DFT results

formula, symmetry, case, theory, remark, result
KAuS2, P4/mbm, -, r²SCAN+rVV10, -, potassium 3p occupation number per atom 6.0; band center ε_3p − E_VBM of occupied K states -13.17 eV; gold 5d occupation number per atom 9.1; band center ε_5d − E_VBM of occupied Au states -4.43 eV; sulfur 3p occupation number per atom 4.8; band center ε_3p − E_VBM of occupied S states -2.29 eV
Mn₄CoGaN₂, P6̄m2, -, r2SCAN, -, formation enthalpy -0.32 eV per atom
EuNiGe3, I4mm, -, r2SCAN, -, formation enthalpy -0.53 eV per atom
ZnNiCr4S8, F-43m, -, r2SCAN, -, saturation magnetic polarisation J_s 0.48 T
Na₂TlGa₃I₆, C2/m, -, r²SCAN+rVV10, -, volume 35.5 Å^3/atom
Na₃InBr₆, P3̄1c, -, r²SCAN+rVV10, -, shortest In–Br bond length 2.69 angstrom; shortest Na–Br bond length 2.89 angstrom
Ni₃Rh₄Si, I4/mmm, -, r2SCAN, -, L* value 83; CIELAB a* 2; yellowness (b*) 0.00; CIELAB chroma C* 2
Mg₁₆PtZn₁₂, Cm, -, r2SCAN, -, DOS at the Fermi level 0.28 per eV per atom
NbWB₂, Pmc2₁, -, r2SCAN, -, principal EFG component V_zz at the Nb site -1.43 ×10²¹ V/m²; electric field gradient asymmetry η at the niobium nucleus 0.43; Nb quadrupolar coupling magnitude 11.1 MHz; Nb NQR frequency ν_NQR (highest line) 1.82 MHz; principal EFG component V_zz at the W site 4.54 ×10²¹ V/m²; electric field gradient asymmetry η at the tungsten nucleus 0.72
Rb3Li2ZnF9, P-3m1, -, r2SCAN, -, small-sphere absorption in water over the 400–700 nm range 13 μm²/μm³; small-sphere absorption in water over the 700–1350 nm range 12 μm²/μm³
InTi₃Se₆, R3̄, -, r²SCAN+rVV10, -, product of resistivity and electron mean free path along the least favourable axis 227 ×10⁻¹⁶ Ω m²
ZnV2O4, P1, -, r²SCAN+U shifted to the HSE06 gap, -, refractive index n (λ → ∞) 2.16; high-frequency dielectric constant 4.67; real part of the complex refractive index at 589 nm 2.27; long-wavelength birefringence 0.071; birefringence at 589 nm 0.106; optical absorption edge at 1 μm⁻¹ (direct transitions only) 2.68 eV
Ag4AsSe5, I4, -, r2SCAN, -, real part of the relative permittivity at 633 nm 2.3; imaginary part of the dielectric function at 633 nm 5.3
IrAu8, I4/mmm, 193Ir Mössbauer spectrum, r2SCAN, -, δ(Ir) relative to metallic Ir -2.18 mm/s
C₁₃H₉Cl₂N₅, P1̄, -, r²SCAN+rVV10 shifted to the HSE06 gap, -, refractive index n (λ → ∞) 1.83; high-frequency dielectric constant 3.35; real part of the complex refractive index at 589 nm 1.88; long-wavelength birefringence 0.320; birefringence at 589 nm 0.356; ν_d 22
Ca₃Pa₂PuAs₆, C2/m, -, r²SCAN+rVV10, -, absolute local spin moment on Pa including SOC 0.27 μ_B; absolute local spin moment on Pu including SOC 4.61 μ_B; net spin moment with SOC 5.59 μB per formula unit
Zr₃Fe₃CuGe₂, P6̄2m, -, r2SCAN, -, principal EFG component V_zz at the Zr site 1.55 ×10²¹ V/m²; electric field gradient asymmetry η at the zirconium nucleus 0.97; Zr quadrupolar coupling magnitude 6.59 MHz; Zr NQR frequency ν_NQR (highest line) 1.75 MHz; principal EFG component V_zz at the Fe site 2.45 ×10²¹ V/m²; electric field gradient asymmetry η at the iron nucleus 0.03
stannite Cu₂CoGeSe₄, -, -, r2SCAN, -, electron effective mass m* 1.70 m0
Mg₄Pt₂GaAl, P6̄m2, -, r2SCAN, -, bulk modulus B_0 97 GPa
Sc₃Fe₇Al₂, R3̄m, -, r2SCAN, -, "plasma frequency 3.46 eV; root-mean-square Fermi velocity 3.40 ×10⁵ m/s; ρ_0 × λ 16.4 ×10⁻¹⁶ Ω m²; ħω_p,min 2.82 eV; maximum plasma energy ħω_p 4.48 eV; figure of merit ρλ along the optimal transport axis 11.3 ×10⁻¹⁶ Ω m²"
Sc4SbN3, P63/mmc, -, r2SCAN, -, average Bader charge of Sc 1.73 e; average Bader charge of Sb -1.07 e; average Bader charge of N -1.95 e
Na3Tm2YO6, C2/m, -, r2SCAN, 4f levels left out, E_hull 6 meV per atom; mass density 6.12 g/cc
CaFe2O4-type BaGd₂O₄, -, -, r2SCAN, -, 11 component of the elastic stiffness tensor in Voigt notation 169 GPa; 12 component of the elastic stiffness tensor in Voigt notation 71.4 GPa; 13 component of the elastic stiffness tensor in Voigt notation 71.8 GPa; 22 component of the elastic stiffness tensor in Voigt notation 246 GPa; 23 component of the elastic stiffness tensor in Voigt notation 86.2 GPa; 33 component of the elastic stiffness tensor in Voigt notation 192 GPa
K₄(H₃AsO₄)(HSO₄)₂(SO₄), P1̄, -, r2SCAN, -, effective electron mass at 8° to the [011̄] direction 0.98 m0; m_e* (9° from [100]) 1.0 m0; effective electron mass at 12° to the [11̄1̄] direction 1.2 m0
CaPd₅Bi₂, Immm, -, r2SCAN, -, small-sphere absorption in water over the 400–700 nm range 19 μm²/μm³; small-sphere absorption in water over the 700–1350 nm range 5.7 μm²/μm³
ScPd2Ag, P4/mmm, -, r2SCAN, -, DOS at the Fermi level 0.21 per eV per atom
SrPb₂O₂Te, P2₁/m, -, r²SCAN+rVV10, -, electron effective mass m* 0.52 m0
Tl₂Mn₂SnS₆, C2/m, -, r2SCAN, -, net magnetization 0.73 Bohr magnetons per atom
Y4Pd3Si, Pmm2, -, r2SCAN, -, bulk modulus B_0 88 GPa
AgCu2NiCl6, R-3, -, r²SCAN+U, -, volume 21.1 Å^3/atom
Zr₃Sb₅, P4̄n2, -, r2SCAN, -, DOS at the Fermi level 0.39 per eV per atom
Fe2TcBr8, C2/m, -, r²SCAN+U+rVV10 shifted to the HSE06 gap, -, refractive index at 589 nm at 45° to the c axis 2.11; refractive index n along [010] at λ = 589 nm 2.44; refractive index n at 44° from [100] (λ = 589 nm) 3.02